Calculated properties

zinc-blende ZnS(110), with one H2S for each top Zn, a third of them split into SH and H, surface S atom (bonded to H and Zn; accepting an H bond from N, donating an H bond to S; 0.3 Å above the adsorbate-free surface's top heavy atom) beside reacted HNMe2 (turned into C2H8N (with H from the slab, with no bond to the surface)), coverage 0.82 per nm²
functional: PBEsol ΔSCF on r2SCAN+rVV10 geometries
remark: its lab check passed, but had no case like this; the surface is metastable, as it has a lower form; other products may be lower
core-level S 2p3/2 binding energy (from the vacuum level of the adsorbate-free surface, calibrated to one measured line): 166.62 eV
core-level S 2p3/2 binding-energy shift (relative to the substrate's own line): 0.15 eV

SH/H-terminated Ge(100)-(2×1) (one of each per dimer, all SH on the same side of the dimer row), surface S atom (bonded to Ge, and to Ti of the adsorbate; 0.2 Å below the adsorbate-free surface's top heavy atom) beside the adsorbed product of the step S-H* + TiCl4 → S-TiCl3* + HCl, coverage 0.78 per nm²
functional: r2SCAN ΔSCF on r2SCAN+rVV10 geometries
remark: its lab check passed, but had no case like this; the product may have lower forms
core-level S 2p3/2 binding energy (from the vacuum level of the adsorbate-free surface, calibrated to one measured line): 166.78 eV